With HSE06-D3(BJ)//r²SCAN+rVV10, we obtain for Mo(CO)6 adsorbed on dried amorphous SiO2, with strained, exposed Si and 1.4 free OH per nm² (1.45 nm² cell) (remark: not checked against measurements; one patch of a glass that a learned potential made; the slab has a lower form) a molecular adsorption energy (negative if bound) of -0.78 eV.